Simulation summary

compound	system	theory	remark	mean static electronic polarizability [Å³]
gaseous Hf(NEtMe)	name: (ethylmethylamido)hafnium	ωB97M-V without VV10//ωB97X-D3(BJ)	not checked against measurements	20.6
gaseous Si(SiH3)F	name: fluoro(silyl)silicon	ωB97M-V without VV10//ωB97X-D3(BJ)	not checked against measurements	9.80
gaseous Mg(SMe)2	name: bis(methanethiolato)magnesium	ωB97M-V without VV10//ωB97X-D3(BJ)	not checked against measurements	14.5
gaseous BMeI	name: iodo(methyl)boron	ωB97M-V without VV10//ωB97X-D3(BJ)	not checked against measurements	9.88
gaseous CH2I	name: iodomethyl radical	ωB97M-V without VV10//ωB97X-D3(BJ)	not checked against measurements	7.16
gaseous SnMeF	name: fluoro(methyl)tin	ωB97M-V without VV10//ωB97X-D3(BJ)	not checked against measurements	8.39
gaseous TiCp(NH2)3	name: triamido(cyclopentadienyl)titanium	ωB97M-V without VV10//ωB97X-D3(BJ)	not checked against measurements	17.6
gaseous GeMe(OH)2	name: dihydroxo(methyl)germanium	ωB97M-V without VV10//ωB97X-D3(BJ)	not checked against measurements	8.40
gaseous LuS	name: lutetium monosulfide	ωB97M-V without VV10//ωB97X-D3(BJ)	not checked against measurements	18.7
gaseous W(O)H	name: hydridooxotungsten	ωB97M-V without VV10//ωB97X-D3(BJ)	not checked against measurements	7.73
gaseous AlMe2(iBu)	name: isobutyldimethylaluminium	ωB97M-V without VV10//ωB97X-D3(BJ)	not checked against measurements	15.4
gaseous NiI2	name: nickel diiodide	ωB97M-V without VV10//ωB97X-D3(BJ)	not checked against measurements	15.7
gaseous Ru(O2CH)2	name: bis(formato)ruthenium	ωB97M-V without VV10//ωB97X-D3(BJ)	not checked against measurements	9.80
gaseous AlH3(PH3)	name: trihydrido(phosphine)aluminium	ωB97M-V without VV10//ωB97X-D3(BJ)	not checked against measurements	9.41
gaseous SeCl3	name: selenium trichloride	ωB97M-V without VV10//ωB97X-D3(BJ)	not checked against measurements	12.6
gaseous BF3(PMe3)	name: trifluoro(trimethylphosphine)boron	ωB97M-V without VV10//ωB97X-D3(BJ)	not checked against measurements	11.7
gaseous PH(NH2)	name: amidohydridophosphorus	ωB97M-V without VV10//ωB97X-D3(BJ)	not checked against measurements; a structure keeps a stray imaginary mode	5.89
gaseous GeCp2	name: bis(cyclopentadienyl)germanium	ωB97M-V without VV10//ωB97X-D3(BJ)	not checked against measurements	22.3
gaseous Si(NiPr2)	name: (diisopropylamido)silicon	ωB97M-V without VV10//ωB97X-D3(BJ)	not checked against measurements	17.9
gaseous Ru(CO)3(NCMe)	name: (acetonitrile)tricarbonylruthenium	ωB97M-V without VV10//ωB97X-D3(BJ)	not checked against measurements	18.5
gaseous SbH2(OMe)	name: dihydrido(methoxo)antimony	ωB97M-V without VV10//ωB97X-D3(BJ)	not checked against measurements	8.94
gaseous W(O)H2	name: dihydridooxotungsten	ωB97M-V without VV10//ωB97X-D3(BJ)	not checked against measurements	7.11
gaseous TiH	name: titanium monohydride	ωB97M-V without VV10//ωB97X-D3(BJ)	not checked against measurements	15.3
gaseous OsBr3	name: osmium tribromide	ωB97M-V without VV10//ωB97X-D3(BJ)	not checked against measurements	16.4
gaseous Si(NH3)	name: amminesilicon	ωB97M-V without VV10//ωB97X-D3(BJ)	not checked against measurements	9.84
gaseous Au(CO)	name: carbonylgold	ωB97M-V without VV10//ωB97X-D3(BJ)	not checked against measurements	9.01
gaseous C5Me5	name: pentamethylcyclopentadienyl radical	ωB97M-V without VV10//ωB97X-D3(BJ)	not checked against measurements	18.3
gaseous Ti(GeH3)Cl3	name: trichloro(germyl)titanium	ωB97M-V without VV10//ωB97X-D3(BJ)	not checked against measurements	17.3
gaseous ReF5	name: rhenium pentafluoride	ωB97M-V without VV10//ωB97X-D3(BJ)	not checked against measurements	6.32
gaseous W(iPr)F5	name: pentafluoro(isopropyl)tungsten	ωB97M-V without VV10//ωB97X-D3(BJ)	not checked against measurements	12.7
gaseous Si(iPr)Cl3	name: trichloro(isopropyl)silane	ωB97M-V without VV10//ωB97X-D3(BJ)	not checked against measurements	15.1
gaseous BH2(OiPr)	name: isopropoxyborane	ωB97M-V without VV10//ωB97X-D3(BJ)	not checked against measurements	8.76